DFT results

According to GGA-PBEsol, Lu3Ni4Sb4Y (P-43m) has a lowest zone-center optical phonon frequency (negative if imaginary) of 86.16 1/cm.
According to PET-OMat-S (machine-learned potential), MoW6 (Fmmm) has a lowest zone-center optical phonon frequency (negative if imaginary) of 56.74 1/cm.
According to WC, HgPbS2 (P3m1) has a lowest zone-center optical phonon frequency (negative if imaginary) of 12.03 1/cm.
At the DFT-LDA level, a free-standing 2D crystal of BiSbSe2Te (in-plane εxx = εyy = +1.5%) shows a lowest zone-center optical phonon frequency (negative if imaginary) of 48.20 1/cm.